DFT results

Task: estimate the GGA-PBEsol result for a sheet of ordered TiS0.5Se1.5 (+1.5% uniaxial strain in its plane, at right angles to a shortest lattice vector, other dimensions held).
Answer: electron work function 5.41 eV

Task: estimate the GGA-PBE result for AlB5P6 (Cm) (+0.8% uniaxial strain along [100]).
Answer: calculated bandgap energy 1.04 eV